Formula & Space group & Theory & Heat of formation [eV atom⁻¹] \\
\hline
HfTiAl4 & F-43m, cubic & PET-MAD-S 1.6 (machine-learned potential) & -0.44 \\
TiWNbC3 & P3m1 & N12 & -0.50 \\
Nb2WMo & P4mm, tetragonal & HSE06 & -0.08 \\
Mg2PbGeBi4 & I-4, tetragonal & HSE06 & 0.03 \\